First-principles data

ordered In₀.₂₅Ga₀.₇₅As (Amm2, no. 38); r2SCAN+D3(BJ) (remark: doubtful: it includes the strain energy of another functional's geometry); mixing energy relative to InAs and GaAs in the P42/mnm structure: 18.82 meV atom⁻¹